Simulation summary

| formula | symmetry | functional | remark | net spin moment [μ_B/atom] |
|---|---|---|---|---|
| lanthanum iron aluminum oxide La2FeAlO6 | R-3 | DFT-HSE06 | - | 0.0 |
| calcium chromium vanadium oxide Ca4Cr3VO16 | C222 | r2SCAN+U | the magnetic order is undecided | 0.0 |